Relaxed structures from a DFT study of CH adsorbed on Si-terminated MnP-type RhSi(011) (axes b < a < c) precovered with 12.6 Si per nm²

They can include metastable forms and reference structures, such as a clean host or a free molecule. Learned potentials proposed many of the starting structures, and made any amorphous part.

A slab (CHRh48Si68), relaxed in rev-vdW-DF2 with the first 48 atoms held:
118
Lattice="13.2151 0 0 -5.5688 11.9845 0 0 0 22.5" pbc="T T F"
Si 12.645 1.027 6
Si 5.431 1.414 6
Si 7.949 4.023 6
Si 0.735 4.41 6
Si 3.253 7.019 6
Si 9.255 7.406 6
Si -1.443 10.016 6
Si 4.559 10.403 6
Rh 10.353 0.718 6.726
Rh 1.421 2.201 6.726
Rh 5.657 3.714 6.726
Rh 9.94 5.197 6.726
Rh 0.961 6.71 6.726
Rh 5.244 8.194 6.726
Rh -3.735 9.707 6.726
Rh 0.548 11.19 6.726
Rh 3.475 0.243 6.992
Rh 7.711 1.756 6.992
Rh -1.221 3.239 6.992
Rh 3.015 4.752 6.992
Rh 7.298 6.235 6.992
Rh -1.681 7.748 6.992
Rh 2.602 9.231 6.992
Rh 6.838 10.744 6.992
Si 3.701 2.543 7.718
Si 9.702 2.93 7.718
Si -0.995 5.539 7.718
Si 5.006 5.926 7.718
Si 7.524 8.535 7.718
Si 0.31 8.922 7.718
Si 2.828 11.531 7.718
Si -4.386 11.918 7.718
Si 0.161 2.173 8.795
Si 6.162 2.559 8.795
Si 8.68 5.169 8.795
Si 1.466 5.556 8.795
Si 3.984 8.165 8.795
Si -3.23 8.552 8.795
Si -0.712 11.161 8.795
Si 5.289 11.548 8.795
Rh 6.848 0.35 9.521
Rh 11.084 1.863 9.521
Rh 2.152 3.346 9.521
Rh 6.388 4.859 9.521
Rh -2.544 6.343 9.521
Rh 1.692 7.856 9.521
Rh 5.975 9.339 9.521
Rh -3.004 10.852 9.521
Rh 4.211 1.399 9.802
Rh 8.452 2.929 9.812
Rh -0.474 4.396 9.763
Rh 3.765 5.922 9.842
Rh 8.061 7.404 9.794
Rh -0.944 8.928 9.8
Rh 3.342 10.388 9.753
Rh 7.592 11.931 9.757
Si 9.1 0.705 10.543
Si 1.942 1.063 10.547
Si 4.444 3.688 10.534
Si 10.45 4.092 10.485
Si -0.299 6.734 10.466
Si 5.812 7.055 10.504
Si 8.265 9.715 10.472
Si 1.081 10.067 10.493
Si 4.745 9.4 11.543
Si 5.617 0.383 11.594
Si 11.615 0.795 11.564
Si 0.952 3.354 11.583
Si 9.463 6.394 11.641
Si 2.227 6.78 11.592
Si -2.458 9.757 11.625
Si 6.933 3.812 11.664
Rh 6.793 10.625 12.224
Rh -1.367 3.062 12.298
Rh 2.496 9.09 12.335
Rh 3.33 0.083 12.423
Rh 7.62 1.565 12.413
Rh 0.22 5.503 12.421
Rh 7.156 6.122 12.436
Rh 2.903 4.577 12.459
Rh -1.744 7.558 12.47
Rh -0.205 10.011 12.51
Rh 4.97 2.591 12.632
Rh 9.196 4.063 12.557
Rh 4.494 7.074 12.557
Rh 8.753 8.567 12.558
Rh 4.106 11.557 12.646
Rh 0.689 1.141 12.671
Si 6.392 8.42 13.244
Si 1.699 11.296 13.238
Si 5.199 4.863 13.344
Si -2.058 5.326 13.306
Si -4.14 10.857 13.297
Si 9.992 1.826 13.426
Si 2.654 2.362 13.381
Si 0.608 7.824 13.355
Si 1.632 5.332 14.325
Si -0.834 2.115 14.404
Si 5.616 10.415 14.378
Si 3.25 7.92 14.492
Si 6.439 1.484 14.554
Si 8.983 4.955 14.813
Si 3.287 10.23 14.758
Si -2.048 11.453 14.788
Si 7.353 11.871 14.805
Si 7.617 6.886 14.851
C 1.6 7.127 14.924
Si -1.902 7.821 14.91
Si 8.472 2.659 14.989
Si -0.387 4.328 14.956
Si 5.2 6.483 15.041
Si 9.128 8.672 15.015
Si -0.45 9.788 15.013
Si 4.101 1.721 15.151
Si 1.353 11.264 15.789
Si -2.161 5.628 15.887
H 1.238 7.283 15.95
Si -4.057 10.837 15.933

A slab (CHRh48Si68), relaxed in rev-vdW-DF2 with the first 48 atoms held:
118
Lattice="13.2151 0 0 -5.5688 11.9845 0 0 0 22.5" pbc="T T F"
Si 12.645 1.027 6
Si 5.431 1.414 6
Si 7.949 4.023 6
Si 0.735 4.41 6
Si 3.253 7.019 6
Si 9.255 7.406 6
Si -1.443 10.016 6
Si 4.559 10.403 6
Rh 10.353 0.718 6.726
Rh 1.421 2.201 6.726
Rh 5.657 3.714 6.726
Rh 9.94 5.197 6.726
Rh 0.961 6.71 6.726
Rh 5.244 8.194 6.726
Rh -3.735 9.707 6.726
Rh 0.548 11.19 6.726
Rh 3.475 0.243 6.992
Rh 7.711 1.756 6.992
Rh -1.221 3.239 6.992
Rh 3.015 4.752 6.992
Rh 7.298 6.235 6.992
Rh -1.681 7.748 6.992
Rh 2.602 9.231 6.992
Rh 6.838 10.744 6.992
Si 3.701 2.543 7.718
Si 9.702 2.93 7.718
Si -0.995 5.539 7.718
Si 5.006 5.926 7.718
Si 7.524 8.535 7.718
Si 0.31 8.922 7.718
Si 2.828 11.531 7.718
Si -4.386 11.918 7.718
Si 0.161 2.173 8.795
Si 6.162 2.559 8.795
Si 8.68 5.169 8.795
Si 1.466 5.556 8.795
Si 3.984 8.165 8.795
Si -3.23 8.552 8.795
Si -0.712 11.161 8.795
Si 5.289 11.548 8.795
Rh 6.848 0.35 9.521
Rh 11.084 1.863 9.521
Rh 2.152 3.346 9.521
Rh 6.388 4.859 9.521
Rh -2.544 6.343 9.521
Rh 1.692 7.856 9.521
Rh 5.975 9.339 9.521
Rh -3.004 10.852 9.521
Rh 4.212 1.4 9.792
Rh 8.454 2.932 9.809
Rh -0.471 4.402 9.8
Rh 3.76 5.923 9.812
Rh 8.053 7.401 9.787
Rh -0.94 8.928 9.795
Rh 3.341 10.38 9.78
Rh 7.59 11.93 9.761
Si 9.106 0.708 10.523
Si 1.941 1.076 10.519
Si 4.444 3.693 10.519
Si 10.457 4.086 10.475
Si -0.277 6.721 10.501
Si 5.801 7.057 10.492
Si 8.252 9.714 10.467
Si 1.095 10.049 10.487
Si 5.606 0.403 11.58
Si 11.609 0.787 11.568
Si 0.947 3.377 11.596
Si 9.422 6.36 11.616
Si 2.23 6.794 11.595
Si 4.717 9.375 11.554
Si -2.49 9.744 11.617
Si 6.93 3.802 11.652
Rh 6.766 10.61 12.228
Rh -1.787 7.522 12.335
Rh 3.307 0.079 12.392
Rh 7.613 1.551 12.364
Rh -1.376 3.04 12.36
Rh 2.917 4.562 12.403
Rh 7.146 6.107 12.409
Rh -0.236 10.068 12.448
Rh 9.199 4.062 12.529
Rh 4.492 7.061 12.539
Rh 8.729 8.55 12.542
Rh 2.46 9.074 12.496
Rh 0.683 1.126 12.631
Rh 4.97 2.579 12.617
Rh 0.267 5.558 12.565
Rh 4.088 11.542 12.613
Si 5.213 4.847 13.326
Si -2.047 5.307 13.326
Si 6.377 8.414 13.257
Si -4.167 10.847 13.291
Si 1.688 11.315 13.271
Si 9.953 1.822 13.352
Si 2.658 2.364 13.363
Si 0.448 7.898 13.411
Si -0.526 2.217 14.401
Si 1.906 5.522 14.352
Si 5.57 10.434 14.38
Si 6.475 1.551 14.537
Si 3.127 7.679 14.506
Si 9.032 4.9 14.825
Si 7.698 6.863 14.793
Si -1.917 7.604 14.783
Si 3.246 10.093 14.768
Si -2.053 11.493 14.773
Si 7.338 11.894 14.843
Si -0.194 10.116 14.924
Si 8.513 2.645 14.986
Si -0.183 4.484 14.953
Si 5.27 6.485 15.004
Si -4.01 8.656 14.981
Si 4.117 1.756 15.152
C -0.191 8.262 15.208
Si 1.514 11.442 15.829
Si -2.137 5.523 15.897
Si -4.033 10.812 15.926
H 0.281 7.871 16.123
